Calculated properties

Task: estimate the PBE result for Zn3Cd3Se2Te4 (space group P3m1) (under uniaxial strain of +2% in the [1-100] direction).
Answer: lattice parameter a 4.469 Å, cell parameter along the c axis 21.60 Å, mass per unit volume 5.416 g/cc, ⟨d_NN⟩ 2.647 Å, shortest Te–X distance (X in the first shell) 2.659 Å and longest Te–X distance (X = first-shell neighbor) 2.848 Å

Task: estimate the r2SCAN+D3(BJ) result for ordered In0.25Ga0.75Se (space group Cm) ((100) biaxial strain, ε = +0.8%).
Answer: lattice parameter a 16.38 Å, b 3.845 Å, cell parameter along the c axis 6.676 Å, mass per unit volume 5.105 g/cc, ⟨d_NN⟩ 2.481 Å and shortest Ga–X distance (X in the first shell) 2.448 Å